crystal & space group & case & theory & remark & γ_surf [J m-2] \\
\hline
CdSiPAs & Cc & (010) surface plane, 4.1 Å thick & HSE06 & - & 0.6 \\
FrVTe₂ & C2/c & (001) surface plane, 11.3 Å thick & PBEsol & - & 0.4 \\
Zr₂Co₃Si₄ & Cmce & (110) surface plane, 9.6 Å thick & PBEsol & - & 2.5 \\
MoRu₂Al & P4/mmm & (110) surface plane, 8.4 Å thick & HSE06 & doubtful: it includes the strain energy of another functional's geometry & 2.8 \\
Hf₂Co₃Al & P6₃/mmc & (101̄0) surface plane, 4.3 Å thick & HSE06 & doubtful: it includes the strain energy of another functional's geometry & 2.5 \\
Zr2Ni4GaSb & P-3m1 & (10-10) surface, 3.6 Å film & r2SCAN & - & 2.4 \\
ZnInNO & Pca21 & (100) surface, 11.7 Å film & PBEsol & - & 1.2 \\
Ru₃PtAl₄ & R3̄m & (112̄0) surface plane, 10.5 Å thick & PBEsol & - & 2.5 \\
PtSiS & Pca21 & (100) surface, 8.6 Å film & HSE06 & doubtful: it includes the strain energy of another functional's geometry & 1.3 \\
ScWO₄ & Cmmm & (010) surface plane, 6.9 Å thick & MS-PBEl & doubtful: it includes the strain energy of another functional's geometry & 0.6 \\
Zr2PdSi2 & Immm & (100) surface, 5.7 Å film & r2SCAN & - & 2.2 \\
Mg₄PdAu₂ & R3̄m & (0001) surface plane, 14.6 Å thick & r2SCAN & - & 0.9 \\
Sc₅Cu₄Al & P4/mmm & (110) surface plane, 9.1 Å thick & PET-MAD-S 1.6 (machine-learned potential) & - & 1.4 \\
La₈Zn & I4/mmm & (110) surface plane, 15.1 Å thick & PBEsol & - & 0.8 \\
AlBiO₄ & Cmmm & (100) surface plane, 6.5 Å thick & r2SCAN+D3(BJ)-ATM & - & 1.7 \\
ZrTa₂Al₄ & I4/mmm & (101) surface plane, 8.4 Å thick & PET-OMat-S (machine-learned potential) & - & 1.8 \\
Ruddlesden-Popper Sr₂TiO₄ & - & (100) surface plane, 3.9 Å thick & MS-B86bl & doubtful: it includes the strain energy of another functional's geometry & 0.7 \\
NbMo & Fd-3m & (001) surface, 12.8 Å film & optPBE-vdW & doubtful: it includes the strain energy of another functional's geometry & 3.1 \\
Zn₂Cr₃O₈ & C2/m & (100) surface plane, 14.2 Å thick & HSE06 & doubtful: it includes the strain energy of another functional's geometry & 0.4 \\
PdGeBi & C2/m & (001) surface plane, 15.0 Å thick & r2SCAN & - & 0.6 \\
Cd5S3Te2 & Imm2 & (100) surface, 8.6 Å film & HISS & doubtful: it includes the strain energy of another functional's geometry & 0.3 \\
Ta3Mo & Pmma & (100) surface, 9.2 Å film & EAM (force field) & - & 2.1 \\
TiPdAl & P63/mmc & (10-10) surface, 11.5 Å film & MS-B86bl & doubtful: it includes the strain energy of another functional's geometry & 2.0 \\
L10 CoNi & - & (110) surface plane, 5.1 Å thick & LDA & doubtful: it includes the strain energy of another functional's geometry & 3.1 \\
Cs2VF4 & I4/mmm & (001) surface, 7.3 Å film & PBEsol & not the ground state & 0.1 \\
Y₂RuNi & P4/mmm & (110) surface plane, 11.9 Å thick & SevenNet-0 (machine-learned potential) & - & 1.1 \\
TlCdSb & Pnma & (010) surface plane, 9.9 Å thick & r2SCAN+SOC & - & 0.3 \\
Sr₂TeH₂ & I4/mmm & (100) surface plane, 8.2 Å thick & r2SCAN & - & 0.8 \\
PtAg & P4/nmm & (110) surface plane, 3.9 Å thick & EAM (force field) & - & 1.7 \\
SrPd2InSi & P4/nmm & (100) surface, 6.5 Å film & optB88-vdW & - & 1.0 \\
TiAs & P2₁3 & (001) surface plane, 5.0 Å thick & r2SCAN+SOC & doubtful: it includes the strain energy of another functional's geometry & 0.3 \\
anti-ThCr2Si2-type Gd₂BiO₂ & - & (100) surface plane, 5.8 Å thick & PBEsol & - & 1.0 \\